Calculated properties

crystal  space group  theory  remark  result
NaRhSn(101) surface  Pnma  DFT-r2SCAN  on (101), with the saddle 0.17 eV below the gas  DFT-r2SCAN reaction barrier for CO2 dissociation starting from the free molecule and clean surface 0.00 eV
zinc-blende InBi(110) surface  -  DFT-r2SCAN  on (110), C next to In, O to Bi and In  DFT-r2SCAN reaction barrier for CO2 dissociation starting from the free molecule and clean surface 1.81 eV; energy barrier for CO2 dissociation from the molecularly adsorbed state (r²SCAN) 1.95 eV; r2SCAN transition-state energy for CO2 dissociation 1.81 eV; r2SCAN dissociative adsorption energy of CO2 (adjacent fragments) 1.61 eV
Ca2Hg5In(001) surface  Amm2  DFT-r2SCAN  on the CaIn side of (001), C next to Ca, O to Ca and In  DFT-r2SCAN reaction barrier for CO2 dissociation starting from the free molecule and clean surface 0.38 eV; energy barrier for CO2 dissociation from the molecularly adsorbed state (r²SCAN) 1.05 eV; r2SCAN transition-state energy for CO2 dissociation 0.38 eV; r2SCAN dissociative adsorption energy of CO2 (adjacent fragments) 0.12 eV
Co3SnBi(001) surface  Pnma  DFT-r2SCAN  on (001), next to Co  DFT-r2SCAN reaction barrier for CO2 dissociation starting from the free molecule and clean surface 1.05 eV; r2SCAN dissociative adsorption energy of CO2 (adjacent fragments) -0.55 eV
Ni8In3GaN2(001) surface  P21/m  DFT-r2SCAN  on (001), nearest to Ni  DFT-r2SCAN reaction barrier for CO2 dissociation starting from the free molecule and clean surface 0.42 eV
SrHg2In(010) surface  Cmcm  DFT-r2SCAN  on (010), C next to Sr, O to Hg and Sr  DFT-r2SCAN reaction barrier for CO2 dissociation starting from the free molecule and clean surface 0.56 eV; energy barrier for CO2 dissociation from the molecularly adsorbed state (r²SCAN) 1.11 eV; r2SCAN transition-state energy for CO2 dissociation 0.56 eV; r2SCAN dissociative adsorption energy of CO2 (adjacent fragments) 0.53 eV